Computed values

rev-vdW-DF2 gives a layer of surface-bound NH2 on (131)-oriented C54-TiSi2 with silicon–titanium termination (unit cell with a < b < c) (slab cell with a surface area of 1.11 nm²) (remark: lies above a mixture of thinner and denser layers in rev-vdW-DF2) a work function Φ at 12.7 nm⁻² of 2.68 eV and a Bader net charge per adsorbed species (mean) at 12.7/nm² of -0.72 e.
PBEsol on rescaled r2SCAN geometries predicts that an isolated [100] nanowire with a diameter of 0.56 nm, made of NiAl in Pm-3m (Al3Ni3 per period, 6 atoms in total) (remark: this method missed its lab check on elements' work functions) has a work function of 4.42 eV.
RPBE on rescaled r2SCAN geometries predicts that an unsupported 2.35-nm-thick nanosheet with (0001) faces, made of Ru in P6_3/mmc (number of atomic layers N = 11) (remark: this method missed its lab check on elements' work functions) has a work function of 4.80 eV.
RPBE on rescaled r2SCAN geometries gives an unsupported 0.63-nm-thick nanosheet with (100) faces, made of Mo in Im-3m (4 atomic planes, ordered array of 10.1 N adatoms per nm² on the upper surface) (remark: this method missed its lab check on elements' work functions) a (Φ_top + Φ_bottom)/2 of 3.64 eV.